{"compound": "V_O carrying 2 extra H atoms near the HfO2/GaN(0001) heterointerface", "system": "depth 0.8 Å in a-HfO2 from interface 1 with the Ga face (0001) of GaN", "method": "HSE06 hybrid DFT", "remark": "one site in one model; includes a wider rearrangement of the stack; this method missed its lab check", "energy of the +2/0 transition level relative to the valence-band edge of GaN [eV]": 2.61}
{"compound": "N vacancy near the interface of Si3N4 on polar GaN surfaces", "system": "0.8 Å inside GaN from its N-polar (000-1) interface with Si3N4 (interface 2), bonded to 3 Ga and 1 Si", "method": "TASK", "remark": "one site in one model; a metastable level in HSE06; not converged with the cell's size; the same calculation in HSE06 missed its lab check", "energy of the 0/-1 transition level relative to the valence-band edge of GaN [eV]": 1.80}